Simulation summary

crystal; space group; system; theory; remark; γ_surf [J/m^2]
Ag2HgSnS3Te; Cm, no. 8; (010) slab, 8.2 Å film; r²SCAN+D3(BJ)-ATM+SOC; doubtful: it includes the strain energy of another functional's geometry; 0.4
UCoAs2; P4/nmm; (100) surface, 5.9 Å film; CHGNet 0.3.0 (machine-learned potential); -; 0.8
Ti2V2C3; C2/m, no. 12; (010) slab, 4.5 Å film; HISS; doubtful: it includes the strain energy of another functional's geometry; 3.7
AgVF6; C2/m; (100) surface, 11.8 Å film; HSE06; doubtful: it includes the strain energy of another functional's geometry; 0.0